Calculated properties

* BaIrNiZn (R3m), (11-20) surface, 4.3 Å film: GGA-PBEsol calculated bandgap 0.0 eV
* Hf3B2 (P4/mbm, #127): HISS calculated bandgap 0.0 eV
* Mg2Zn3STe4 (11-20) surface (R3m, #160), 8.6 Å thick: HSEsol calculated bandgap 2.8 eV
* SiN2 (001) surface (Pa-3, #205), 4.4 Å thick: HSEsol calculated bandgap 4.4 eV
* AgZnPO4 (I-4, #82): sX-LDA calculated bandgap 4.0 eV
* CoAuAgSn2 (P3m1, #156): LDA calculated bandgap 0.0 eV
* Y2Pd6Sb3 (10-10) surface (P-62m, #189), 13.1 Å thick: TM calculated bandgap 0.0 eV
* LuAgTe2 (10-10) surface (P-3m1, #164), 11.1 Å thick: HSE calculated bandgap 1.5 eV